Calculated properties

| Formula | Space group | Case | Functional | Remark | Result |
|---|---|---|---|---|---|
| beta-selenium dioxide | Pmc21 | - | r2SCAN+rVV10 and r2SCAN | signs depend on the cell's orientation | e15 component of the piezoelectric stress tensor 0.85 C m⁻²; e24 component of the piezoelectric stress tensor 0.25 C m⁻²; e31 component of the piezoelectric stress tensor 0.53 C m⁻²; e32 component of the piezoelectric stress tensor 0.14 C m⁻²; e33 component of the piezoelectric stress tensor 0.83 C m⁻² |
| monoclinic N2STe2Y4 | C2/m | - | r2SCAN + SOC | The undoped crystal's own electrons and holes change the coefficient by 10 μV/K or more up to 10¹⁸ per cm³ at 900 K, and the second set's often at heavier doping and lower temperature too. Those values hang on the gap, and on giving electrons and holes the same relaxation time. r2SCAN usually makes a gap too narrow. HSE06 gives these bands a gap of 1.51 eV | S (undoped, τ ∝ 1/DOS, 600 K) 543 μV K⁻¹; S (undoped, τ ∝ 1/DOS, 900 K) 245 μV K⁻¹ |
| K3Ag3As2 | R-3m | electrons | HSE06 + SOC | - | Seebeck coefficient S at room temperature and doping concentration 1e+18 cm⁻³ -387 μV K⁻¹; Seebeck coefficient S at room temperature and doping concentration 1e+19 cm⁻³ -199 μV K⁻¹; Seebeck coefficient S at room temperature and doping concentration 1e+20 cm⁻³ -79 μV K⁻¹; Seebeck coefficient S at room temperature and doping concentration 1e+21 cm⁻³ -37 μV K⁻¹ |
| cubic HfMg2O4 | Fd-3m | - | r2SCAN meta-GGA | - | one-dimensional rms displacement of Mg atoms at 0 K 0.049 angstrom; one-dimensional rms displacement of Hf atoms at 0 K 0.028 angstrom; one-dimensional rms displacement of O atoms at 0 K 0.053 angstrom |